Relaxed structures from a DFT study of Cu on Al's site at the Al core of the 30° Shockley partial in AlP (F-43m)

They can include metastable forms and reference structures, such as a clean host or a free molecule. Learned potentials proposed many of the starting structures, and made any amorphous part.

The defect in the dipole's cell (Al287CuP288, charge -2), relaxed in r2SCAN:
576
Lattice="20.7067 -18.9869 0.9243 19.6401 18.9869 -0.847 0 0 15.4947" pbc="T T T"
P 12.062 9.067 -0.363
Al 14.311 9.861 -0.253
Al 27.749 9.876 -0.299
P 16.601 5.915 -0.201
P 23.327 5.915 -0.161
Al 18.841 6.701 -0.164
Al 25.556 6.708 -0.21
P 18.816 9.073 -0.182
P 25.523 9.074 -0.219
Al 21.055 9.862 -0.173
P 14.333 12.241 -0.237
Al 16.582 13.03 -0.161
Al 23.294 13.027 -0.166
P 21.17 2.754 -0.081
Al 23.395 3.545 -0.098
P 21.058 12.232 -0.143
P 16.633 15.404 -0.087
P 23.316 15.395 -0.092
Al 18.882 16.206 -0.052
Al 21.31 0.386 0.037
Al 12.554 -2.816 0.247
Al 25.937 -2.771 0.23
P 28.289 -6.718 0.377
Al 10.37 -6.08 0.446
P 30.547 -3.488 0.376
Al 30.534 -5.878 0.465
P 10.399 -3.762 0.451
P 8.106 -6.758 0.58
Al 5.903 -2.778 0.705
Al 32.811 -2.716 0.769
P 5.954 -0.406 0.909
Al 3.786 0.413 0.949
P 39.719 -0.403 1.007
Al 37.505 0.398 1.038
P 32.973 -0.354 1.111
P 4.08 2.777 1.168
Al 6.374 3.51 1.253
P 6.42 5.897 1.336
Al 33.297 3.608 1.394
P 33.346 5.972 1.456
Al 8.681 6.664 1.495
P 9.263 -0.614 1.622
P 11.031 2.697 1.596
P 31.066 2.925 1.568
P 13.215 5.907 1.644
Al 28.883 6.765 1.609
P 28.871 9.118 1.625
Al 10.938 9.885 1.552
Al 13.267 3.528 1.713
P 26.674 5.925 1.723
Al 15.46 6.698 1.722
P 15.446 9.074 1.695
Al 24.41 9.866 1.725
P 17.81 2.76 1.823
P 24.514 2.755 1.849
Al 20.04 3.546 1.843
Al 26.737 3.551 1.777
P 19.973 5.916 1.78
Al 22.207 6.704 1.775
P 22.176 9.074 1.761
Al 17.69 9.863 1.751
P 17.702 12.237 1.777
P 24.405 12.232 1.754
Al 19.945 13.029 1.8
P 28.982 -0.426 1.898
Al 11.38 0.352 1.923
P 19.984 15.401 1.874
Al 22.223 16.208 1.862
P 15.764 -0.405 1.98
P 22.421 -0.409 1.996
Al 17.97 0.393 1.966
Al 24.64 0.386 1.976
P 18.061 -16.216 2.106
Al 20.299 -15.417 2.081
P 20.329 -3.562 2.111
Al 15.864 -2.772 2.114
Al 22.561 -2.777 2.117
Al 31.044 0.645 2.146
P 20.379 -13.043 2.161
Al 22.623 -12.255 2.176
Al 15.931 -12.238 2.218
P 22.649 -9.881 2.202
Al 18.17 -9.085 2.203
P 18.152 -6.716 2.19
P 24.888 -6.729 2.221
Al 20.384 -5.931 2.174
P 13.659 -3.586 2.193
P 27.089 -3.568 2.203
Al 29.329 -2.74 2.241
P 15.94 -9.87 2.25
Al 24.897 -9.104 2.251
Al 13.687 -5.95 2.251
Al 27.133 -5.938 2.289
Al 9.255 -2.906 2.327
P 29.406 -9.926 2.381
Al 11.48 -9.134 2.366
P 11.482 -6.791 2.382
P 31.663 -6.708 2.429
Al 6.997 -5.961 2.534
Al 33.921 -5.939 2.616
P 7.008 -3.602 2.598
P 33.97 -3.564 2.689
Al 36.24 -2.782 2.788
P 2.666 -0.404 2.85
Al 7.301 0.311 2.79
Al 0.476 0.407 2.892
P 36.441 -0.414 2.981
Al 34.224 0.367 3.04
P 7.555 2.68 3.174
P 34.379 2.755 3.298
Al 32.237 6.76 3.413
Al 9.836 3.44 3.484
P 9.819 5.846 3.456
P 29.994 6.033 3.542
P 12.066 9.073 3.51
Al 30.034 3.683 3.55
Al 12.062 6.681 3.559
Al 14.316 9.863 3.622
Al 27.753 9.89 3.575
P 14.337 12.242 3.639
P 14.427 2.756 3.686
P 27.858 2.76 3.714
Al 16.662 3.546 3.74
P 16.602 5.918 3.673
P 23.329 5.918 3.715
Al 18.842 6.704 3.709
Al 25.558 6.714 3.661
P 18.819 9.076 3.69
P 25.528 9.082 3.654
Al 21.058 9.867 3.699
P 21.063 12.238 3.727
Al 16.588 13.028 3.718
Al 23.3 13.036 3.702
P 21.169 2.756 3.795
Al 23.395 3.547 3.776
P 16.642 15.401 3.799
P 23.336 15.404 3.769
Al 18.894 16.205 3.83
P 12.413 -0.42 3.928
P 19.08 -0.4 3.927
P 25.754 -0.408 3.939
Al 14.61 0.388 3.886
Al 21.301 0.388 3.92
Al 27.975 0.374 3.874
P 21.411 -16.208 4.007
Al 23.669 -15.416 4.029
Al 19.198 -2.768 4.037
Al 16.96 -15.423 4.061
P 17.035 -13.046 4.14
P 23.744 -13.041 4.111
Al 19.269 -12.253 4.107
P 19.289 -9.879 4.137
Al 21.527 -9.092 4.137
P 21.514 -6.72 4.118
Al 17.027 -5.924 4.127
Al 23.755 -5.937 4.144
P 16.975 -3.556 4.067
P 23.703 -3.567 4.074
Al 12.517 -2.787 4.11
Al 25.942 -2.771 4.111
Al 26.006 -12.278 4.184
P 26.034 -9.892 4.197
Al 14.822 -9.08 4.197
P 14.801 -6.715 4.192
P 28.297 -6.711 4.247
P 30.568 -3.468 4.242
P 12.595 -9.869 4.3
Al 28.286 -9.103 4.295
Al 10.348 -5.978 4.304
Al 30.542 -5.873 4.334
P 10.332 -3.633 4.285
P 8.108 -6.741 4.451
Al 5.929 -2.759 4.567
Al 32.863 -2.759 4.633
P 6.015 -0.39 4.683
Al 3.83 0.406 4.767
Al 31.126 0.648 4.756
P 39.747 -0.406 4.91
Al 37.539 0.397 4.947
P 33.193 -0.431 5.02
P 4.095 2.773 5.025
Al 6.394 3.497 5.102
P 6.427 5.891 5.194
Al 33.339 3.629 5.262
P 33.362 5.987 5.326
Al 8.685 6.665 5.363
Al 10.94 9.887 5.426
P 11.027 2.71 5.481
P 31.135 2.9 5.47
P 13.216 5.911 5.519
Al 28.887 6.775 5.495
P 28.871 9.132 5.505
P 9.118 -0.532 5.563
Al 13.257 3.531 5.593
Al 26.736 3.56 5.637
P 26.677 5.933 5.595
Al 15.461 6.699 5.596
Al 22.204 6.707 5.648
P 15.45 9.075 5.569
P 22.175 9.076 5.634
Al 17.695 9.864 5.625
Al 24.408 9.871 5.598
P 24.402 12.236 5.626
P 17.801 2.761 5.7
P 24.518 2.759 5.721
Al 20.034 3.546 5.718
P 19.97 5.917 5.655
P 17.713 12.237 5.652
Al 19.956 13.033 5.674
P 20.01 15.405 5.749
Al 22.256 16.213 5.732
P 29.208 -0.35 5.82
Al 11.218 0.346 5.833
Al 17.932 0.392 5.842
P 15.71 -0.395 5.862
P 22.432 -0.406 5.873
Al 24.652 0.39 5.861
P 18.071 -16.215 5.982
Al 20.31 -15.416 5.956
P 20.386 -13.042 6.036
Al 20.387 -5.927 6.048
P 20.332 -3.558 5.984
Al 15.832 -2.762 5.99
Al 22.565 -2.774 5.993
Al 22.63 -12.252 6.05
Al 15.947 -12.227 6.091
P 15.946 -9.862 6.123
P 22.657 -9.876 6.075
Al 18.176 -9.079 6.077
Al 24.905 -9.095 6.121
P 18.154 -6.711 6.063
P 24.903 -6.716 6.093
Al 13.666 -5.92 6.127
P 13.616 -3.555 6.071
P 27.125 -3.542 6.074
Al 29.369 -2.703 6.115
Al 11.464 -9.072 6.242
Al 27.151 -5.922 6.161
Al 9.201 -2.754 6.205
P 29.408 -9.924 6.253
P 11.441 -6.709 6.261
P 31.664 -6.704 6.303
Al 6.99 -5.948 6.403
Al 33.926 -5.952 6.499
P 7 -3.599 6.467
P 33.978 -3.577 6.58
Al 7.266 0.361 6.626
Al 36.246 -2.783 6.673
P 2.759 -0.399 6.72
Al 0.551 0.402 6.772
P 36.45 -0.412 6.888
Al 34.258 0.429 6.941
P 7.528 2.721 7.056
P 34.406 2.792 7.179
P 9.816 5.856 7.332
Al 32.241 6.765 7.278
Al 9.816 3.452 7.352
Al 30.022 3.637 7.409
P 30.009 5.995 7.412
Al 12.06 6.682 7.434
P 12.066 9.074 7.385
Al 27.75 9.911 7.449
P 16.598 5.918 7.549
Al 25.555 6.72 7.534
P 25.527 9.089 7.526
Al 14.318 9.857 7.497
P 14.344 12.233 7.517
P 14.415 2.756 7.564
P 27.842 2.785 7.59
Al 16.652 3.544 7.618
Al 23.393 3.551 7.647
P 23.327 5.922 7.586
Al 18.838 6.704 7.584
P 18.819 9.077 7.566
Al 21.058 9.87 7.574
P 21.068 12.242 7.605
Al 16.594 13.024 7.592
Al 23.307 13.041 7.58
Al 28.036 0.427 7.725
P 21.167 2.758 7.666
P 16.656 15.397 7.674
P 23.351 15.412 7.653
Al 18.909 16.203 7.702
P 12.327 -0.4 7.839
P 19.074 -0.399 7.788
P 25.819 -0.399 7.803
Al 14.546 0.388 7.78
Al 21.297 0.388 7.788
P 21.43 -16.209 7.879
Al 16.993 -15.41 7.942
Al 23.686 -15.422 7.892
P 16.965 -3.555 7.93
P 23.72 -3.558 7.944
Al 19.191 -2.768 7.905
P 17.047 -13.036 8.014
P 23.753 -13.044 7.982
Al 26.011 -12.275 8.044
Al 19.28 -12.247 7.982
P 19.297 -9.874 8.008
Al 21.535 -9.087 8.009
P 21.523 -6.714 7.988
Al 17.022 -5.923 7.995
Al 23.765 -5.931 8.016
Al 12.471 -2.759 8.003
Al 25.963 -2.767 7.982
P 26.036 -9.89 8.065
Al 14.819 -9.075 8.065
P 14.794 -6.71 8.054
P 28.296 -6.71 8.122
P 30.559 -3.477 8.124
P 12.589 -9.859 8.156
Al 28.287 -9.103 8.168
Al 10.311 -5.883 8.201
Al 30.542 -5.881 8.213
P 10.252 -3.514 8.206
P 8.098 -6.72 8.328
Al 5.954 -2.768 8.445
Al 32.842 -2.78 8.511
P 6.129 -0.399 8.582
Al 3.916 0.399 8.661
P 33.106 -0.408 8.84
P 39.789 -0.409 8.774
Al 37.585 0.402 8.822
P 4.098 2.773 8.902
Al 6.374 3.539 8.972
P 6.42 5.921 9.068
Al 33.364 3.629 9.155
P 33.359 5.986 9.195
Al 8.684 6.671 9.24
Al 10.94 9.886 9.301
P 10.997 2.696 9.356
P 31.124 2.932 9.37
P 13.208 5.9 9.396
Al 28.885 6.775 9.356
P 15.446 9.072 9.448
P 28.87 9.132 9.365
Al 31.157 0.636 9.473
Al 13.238 3.516 9.47
Al 26.727 3.566 9.533
P 19.969 5.917 9.528
P 26.675 5.937 9.465
Al 15.453 6.694 9.473
Al 22.203 6.708 9.522
P 22.175 9.077 9.508
Al 17.691 9.862 9.501
Al 24.408 9.873 9.472
P 17.71 12.237 9.531
P 24.406 12.239 9.506
P 17.799 2.759 9.571
P 24.514 2.758 9.588
Al 20.031 3.546 9.589
Al 19.954 13.032 9.55
P 20.009 15.405 9.629
Al 22.255 16.214 9.611
P 15.715 -0.4 9.719
P 22.447 -0.404 9.728
Al 17.932 0.391 9.703
Al 24.673 0.391 9.724
Al 20.327 -15.417 9.831
P 20.336 -3.557 9.848
P 29.117 -0.387 9.75
Al 11.19 0.343 9.806
P 18.09 -16.211 9.863
P 20.393 -13.042 9.909
Al 22.637 -12.253 9.921
P 22.659 -9.878 9.948
Al 18.177 -9.08 9.947
P 18.156 -6.712 9.927
Al 20.389 -5.927 9.916
P 13.612 -3.562 9.932
Al 15.828 -2.766 9.857
Al 22.57 -2.772 9.861
Al 15.948 -12.229 9.965
P 15.946 -9.864 9.988
Al 24.907 -9.097 9.993
P 24.902 -6.719 9.967
Al 13.665 -5.924 9.995
Al 27.148 -5.926 10.039
P 27.119 -3.546 9.956
Al 29.375 -2.755 10.028
P 29.408 -9.92 10.128
Al 11.461 -9.071 10.1
P 11.438 -6.708 10.11
P 31.663 -6.707 10.18
Al 6.995 -5.943 10.289
Al 9.222 -2.744 10.256
Al 33.924 -5.949 10.368
P 7.009 -3.59 10.366
P 33.974 -3.578 10.447
Al 36.242 -2.788 10.538
P 2.771 -0.396 10.591
Al 7.224 0.389 10.58
P 36.452 -0.417 10.722
Al 0.553 0.398 10.65
P 9.305 -0.502 10.84
Al 34.255 0.4 10.839
P 7.488 2.755 10.925
P 34.403 2.78 11.066
Al 9.789 3.438 11.226
P 9.809 5.847 11.209
Al 32.239 6.762 11.152
P 29.998 6.024 11.274
Al 12.052 6.675 11.309
P 12.063 9.069 11.26
Al 27.752 9.89 11.321
P 14.418 2.741 11.437
Al 30.007 3.674 11.362
P 16.597 5.913 11.423
Al 25.554 6.718 11.408
P 18.817 9.073 11.44
P 25.525 9.084 11.399
Al 14.311 9.862 11.373
Al 21.056 9.865 11.449
P 14.333 12.243 11.395
P 21.166 2.756 11.534
P 27.832 2.778 11.464
Al 16.652 3.541 11.491
Al 23.39 3.549 11.518
P 23.327 5.919 11.457
Al 18.837 6.701 11.458
P 21.064 12.237 11.48
Al 16.584 13.03 11.468
Al 23.301 13.035 11.456
P 23.338 15.406 11.534
P 19.087 -0.402 11.643
Al 21.304 0.387 11.643
P 16.637 15.403 11.553
Al 18.891 16.205 11.575
P 12.431 -0.426 11.745
P 25.794 -0.399 11.677
Al 14.621 0.374 11.672
Al 28.021 0.414 11.725
P 21.429 -16.212 11.761
Al 16.983 -15.414 11.818
Al 23.684 -15.424 11.771
P 16.976 -3.561 11.79
P 23.712 -3.562 11.816
Al 19.199 -2.77 11.77
P 17.045 -13.038 11.887
P 23.75 -13.047 11.858
Al 26.005 -12.27 11.925
Al 19.278 -12.249 11.853
P 19.294 -9.875 11.88
P 26.031 -9.888 11.943
Al 14.823 -9.083 11.933
Al 21.532 -9.09 11.881
P 14.803 -6.72 11.915
P 21.518 -6.717 11.86
Al 17.028 -5.927 11.862
Al 23.76 -5.935 11.89
Al 12.515 -2.785 11.892
Al 25.953 -2.765 11.867
P 12.595 -9.869 12.007
Al 28.284 -9.104 12.044
P 28.291 -6.715 11.998
P 30.56 -3.49 12.015
Al 10.346 -5.976 12.099
Al 30.535 -5.88 12.09
P 10.325 -3.633 12.141
P 8.106 -6.742 12.204
Al 5.934 -2.77 12.326
Al 32.841 -2.716 12.369
P 6.057 -0.397 12.5
P 32.99 -0.381 12.623
P 39.743 -0.404 12.641
Al 3.862 0.403 12.567
Al 37.52 0.391 12.703
P 4.085 2.776 12.789
Al 6.36 3.543 12.856
Al 33.281 3.635 13.017
P 6.415 5.922 12.951
Cu 31.084 0.652 13.094
P 33.361 5.995 13.065
Al 8.68 6.67 13.113
P 10.974 2.652 13.225
P 31.109 2.87 13.206
Al 28.885 6.765 13.237
P 28.871 9.118 13.242
Al 10.938 9.886 13.174
Al 13.23 3.488 13.339
P 13.198 5.878 13.268
P 26.67 5.935 13.338
Al 15.446 6.683 13.345
P 15.441 9.063 13.318
Al 24.406 9.86 13.347
P 17.812 2.759 13.442
Al 26.715 3.565 13.398
P 19.972 5.916 13.401
Al 22.206 6.702 13.396
P 22.173 9.071 13.382
Al 17.687 9.856 13.373
P 17.704 12.23 13.4
P 24.397 12.224 13.38
Al 19.946 13.027 13.422
P 24.501 2.755 13.46
Al 20.041 3.546 13.463
P 19.992 15.399 13.498
Al 22.232 16.209 13.484
P 15.794 -0.412 13.592
P 22.416 -0.41 13.598
P 29.178 -0.376 13.616
Al 11.168 0.292 13.646
Al 17.988 0.393 13.578
Al 24.633 0.383 13.585
P 18.073 -16.22 13.739
Al 20.311 -15.421 13.707
P 20.33 -3.561 13.721
Al 15.868 -2.779 13.731
Al 22.562 -2.777 13.733
P 20.384 -13.045 13.784
Al 22.628 -12.258 13.796
Al 15.942 -12.226 13.836
P 22.651 -9.883 13.822
Al 18.175 -9.08 13.82
P 18.154 -6.713 13.802
P 24.891 -6.73 13.843
Al 20.386 -5.929 13.79
P 13.663 -3.595 13.803
P 27.104 -3.565 13.829
P 15.946 -9.861 13.862
Al 24.899 -9.104 13.872
Al 13.691 -5.956 13.868
Al 27.136 -5.934 13.913
Al 29.338 -2.696 13.879
P 29.406 -9.922 14.003
Al 11.481 -9.138 13.973
P 11.485 -6.797 13.982
P 31.66 -6.709 14.054
Al 9.218 -2.907 14.13
Al 6.987 -5.978 14.159
Al 33.911 -5.925 14.245
P 6.98 -3.624 14.241
P 33.946 -3.547 14.326
Al 36.211 -2.765 14.411
P 2.712 -0.401 14.471
Al 0.51 0.402 14.514
Al 7.091 0.386 14.507
P 36.327 -0.389 14.602
Al 34.071 0.42 14.621
P 9.194 -0.607 14.812
P 7.493 2.734 14.802
P 34.364 2.782 14.918
Al 32.233 6.739 15.026
Al 9.803 3.438 15.1
Al 30.004 3.638 15.111
P 9.808 5.844 15.08
P 29.992 6.001 15.157
Al 12.054 6.674 15.179
P 14.432 2.745 15.303
P 27.819 2.771 15.323
Al 27.946 0.393 15.425
Al 16.665 3.544 15.359
P 12.504 -0.45 15.521
P 19.096 -0.403 15.538
P 25.731 -0.41 15.539
Al 14.673 0.382 15.502
P 21.418 -16.211 15.635
Al 16.95 -15.421 15.684
Al 23.671 -15.418 15.652
P 23.744 -13.043 15.734
Al 19.266 -12.253 15.727
P 21.51 -6.721 15.736
Al 17.033 -5.932 15.743
P 16.987 -3.565 15.678
P 23.697 -3.569 15.691
Al 19.206 -2.772 15.652
P 17.032 -13.043 15.761
Al 26.003 -12.278 15.81
P 19.286 -9.879 15.756
P 26.03 -9.895 15.821
Al 14.823 -9.093 15.813
Al 21.525 -9.094 15.756
P 14.81 -6.73 15.803
Al 23.751 -5.94 15.764
P 12.599 -9.892 15.904
Al 28.282 -9.106 15.918
